reaction Ru(dmbd)(CO)3* → Ru(CO)3* + dmbd* on Ru(10-15) precovered with 11.8 H per nm², 1.69 nm² cell, dmbd: 2,3-dimethylbutadiene / r²SCAN+rVV10//rev-vdW-DF2 (remark: the same calculation in rev-vdW-DF2 missed its lab check on clean surfaces' barriers; DFT didn't follow the whole path) / transition-state energy referenced to the vapour-phase reactant -2.73 eV
reaction SiCl3OC(CH3)(CHC(CH3)(O))* → SiCl2OC(CH3)(CHC(CH3)(O))* + Cl* at the Ni/Si-terminated NiSi(010) surface, with lattice constants b < a < c / rev-vdW-DF2 (remark: this method missed its lab check) / transition-state energy referenced to the vapour-phase reactant -1.76 eV
the reaction Ir(MeCp)(chd)* → Ir(cyclo[CH2CHCHCHCHCH])(MeCp)* + H* on Ir(211) precovered with 7.7 CO per nm², 1.82 nm² cell, chd: 1,3-cyclohexadiene / rev-vdW-DF2 (remark: this method missed its lab check on clean surfaces' barriers; any barrier to entering the layer is left out) / transition-state energy referenced to the vapour-phase reactant -1.71 eV
SiH3CH3* → SiH2CH3* + H* on Br-precovered, Si-terminated tetragonal MoSi2(112) (6.5 Br/nm²), surface cell area 1.24 nm² / RPBE//rev-vdW-DF2 (remark: the layer has a lower arrangement that the search missed; the surface itself rearranges; the layer rearranges into a higher form than its reference, and a lower one may exist) / transition-state energy referenced to the vapour-phase reactant 2.22 eV
the reaction H2O2* → OOH* + H* on Rh(111) precovered with 3.0 PF3 per nm², 1.01 nm² cell / rev-vdW-DF2 (remark: this method missed its lab check on clean surfaces' barriers; any barrier to entering the layer is left out; only an estimate, as no saddle converged; further bonds break past the saddle) / transition-state energy referenced to the vapour-phase reactant -0.23 eV
BH3* → BH2* + H* on acac-precovered Mo(321) (1.8 acac/nm²), 1.67 nm² cell, acac: acetylacetonate / RPBE//rev-vdW-DF2 (remark: the layer has a lower arrangement that the search missed; any barrier to entering the layer is left out) / transition-state energy referenced to the vapour-phase reactant -2.35 eV
reaction Al(CH3)2Cl* → Al(CH3)2* + Cl* on Al-terminated γ-TiAl(110) precovered with 7.3 Br per nm², surface cell area 1.37 nm² / optB88-vdW//rev-vdW-DF2 (remark: the same calculation in rev-vdW-DF2 missed its lab check on clean surfaces' barriers; the layer has a lower arrangement that the search missed; the surface itself rearranges; may include a further rebuilding of the surface; any barrier to entering the layer is left out) / transition-state energy referenced to the vapour-phase reactant -0.78 eV
the reaction SiH3N(CH3)2* → N(CH3)2* + SiH3* on Si-terminated tetragonal WSi2(112) precovered with 4.0 N(CH3)2 per nm², 1.24 nm² cell / RPBE//rev-vdW-DF2 (remark: only an estimate, as no saddle converged) / transition-state energy referenced to the vapour-phase reactant 3.50 eV
the reaction SiCl4* → SiCl3* + Cl* on Si-terminated TaSi2(10-12) precovered with 6.5 I per nm², 1.53 nm² cell / optB88-vdW//rev-vdW-DF2 (remark: the same calculation in rev-vdW-DF2 missed its lab check on clean surfaces' barriers; the barrier may be too high, as the path starts above the reactants' lowest state; the surface itself rearranges; the layer rearranges into a higher form than its reference, and a lower one may exist; the search may have missed a lower arrangement of the layer; DFT didn't follow the whole path) / transition-state energy referenced to the vapour-phase reactant 2.53 eV / change in transition-state energy from the clean surface, with both energies relative to the gas 2.51 eV
AlI3* → AlI2* + I* step on Al/Ni-terminated NiAl(110) carrying 1.2 preadsorbed 1,4-diisopropyl-1,4-diazabutadiene (iPr-dad) ligands per nm², 1.64 nm² cell, iPr-dad: 1,4-diisopropyl-1,4-diazabutadiene / RPBE//rev-vdW-DF2 (remark: an earlier saddle may be higher) / transition-state energy referenced to the vapour-phase reactant -0.30 eV
the reaction Si3H8* → SiH3SiH2SiH2* + H* on Co/Si-terminated CoSi(100) precovered with 0.6 iPr-dad per nm², 1.56 nm² cell, iPr-dad: 1,4-diisopropyl-1,4-diazabutadiene / r²SCAN+rVV10//rev-vdW-DF2 (remark: the same calculation in rev-vdW-DF2 missed its lab check on clean surfaces' barriers; the slab's lower magnetic state isn't used) / transition-state energy referenced to the vapour-phase reactant -3.51 eV
surface dissociation step SiH2F2* + * → SiH2F* + F* on Co/Si-terminated CoSi2(110) / RPBE//rev-vdW-DF2 (remark: a lower path, on which other bonds change too, may exist; it probably has a faster way to split; a reactant or product has no intact minimum) / transition-state energy referenced to the vapour-phase reactant 1.21 eV
scission of surface-bound SiCl(CH3)3 into surface-bound SiCl(CH3)2 and CH3 on Cu(111) / RPBE//rev-vdW-DF2 (remark: a lower path, on which other bonds change too, may exist; only an estimate, as no saddle converged) / transition-state energy referenced to the vapour-phase reactant 2.41 eV
the reaction Ru(CO)4* → Ru(CO)3* + CO* on Ru/Si-terminated CsCl-type RuSi(110) precovered with 4.1 CO per nm², 0.97 nm² cell / optB88-vdW//rev-vdW-DF2 (remark: the same calculation in rev-vdW-DF2 missed its lab check on clean surfaces' barriers; the barrier may be too high, as the path starts above the reactants' lowest state; the saddle has no imaginary mode on a rigid slab) / transition-state energy referenced to the vapour-phase reactant -2.73 eV
the reaction SiCl4* → SiCl3* + Cl* on Si-terminated PtSi(011) (axes b < a < c) precovered with 3.8 PF3 per nm², 1.58 nm² cell / RPBE//rev-vdW-DF2 (remark: the layer has a lower arrangement that the search missed; the barrier may be too high, as the path starts above the reactants' lowest state; the surface itself rearranges; the layer rearranges into a higher form than its reference, and a lower one may exist) / transition-state energy referenced to the vapour-phase reactant 2.44 eV
reaction Cu(hfac)(vtms)* → Cu(vtms)* + hfac* on Al-terminated θ-CuAl2(001) precovered with 13.7 H per nm², 1.83 nm² cell, hfac: hexafluoroacetylacetonate, vtms: vinyltrimethylsilane, SiC5H12 / RPBE//rev-vdW-DF2 (remark: the surface itself rearranges; the layer rearranges into a higher form than its reference, and a lower one may exist; may include a further rebuilding of the surface; the top lies below the separated reactants or products) / transition-state energy referenced to the vapour-phase reactant -0.12 eV
elementary step Al(C2H5)3* → Al(C2H5)2* + C2H5* over the Al termination of Al3Ti(110) in the presence of preadsorbed bromine (7.1 atoms/nm²), surface cell area 1.4 nm² / RPBE//rev-vdW-DF2 (remark: the layer has a lower arrangement that the search missed; the surface itself rearranges; the search may have missed a lower arrangement of the layer; may include a further rebuilding of the surface; only an estimate, as no saddle converged) / transition-state energy referenced to the vapour-phase reactant 2.60 eV
surface reaction Ta(CH3)3Cl2* → Ta(CH3)3Cl* + Cl* on aluminum-terminated Al3Ta(110) precovered with 7.2 CH3/nm², surface cell area 1.4 nm² / RPBE//rev-vdW-DF2 (remark: the layer has a lower arrangement that the search missed; only an estimate, as no saddle converged) / transition-state energy referenced to the vapour-phase reactant 3.13 eV
reaction Ti(N(CH3)2)2Cl2* → Ti(CH3NCH2)(N(CH3)2)Cl2* + H* on Si-terminated C54-TiSi2(111) precovered with 8.8 Cl per nm², surface cell area 1.36 nm² / RPBE//rev-vdW-DF2 (remark: the barrier may be too high, as the path starts above the reactants' lowest state; the surface itself rearranges; counts from the reactant's rearranged layer; the top may be too high, as its layer is in a higher form than the reactant's; the search may have missed a lower arrangement of the layer; may include a further rebuilding of the surface) / transition-state energy referenced to the vapour-phase reactant 2.65 eV